Computed values

When Ag diffusion along the coincidence interface between Cu (111) and the O-terminated (0001) face of α-quartz SiO₂ (matched at 4:1 surface cells, rotated by 0°, SiO2 strained by 2.8% and 2.8%) is calculated with PBEsol (remark: the same calculation in r2SCAN missed its lab check; an idealized interface), the migration energy of the Ag–vacancy pair on Cu sites along [-101] is 1.49 eV, the migration energy of the Ag–vacancy pair on Cu sites along [1-21] is 1.49 eV, the diffusion barrier of the Ag interstitial or interstitialcy along [-101] is 1.51 eV and the diffusion barrier of the Ag interstitial or interstitialcy along [1-21] is 1.51 eV.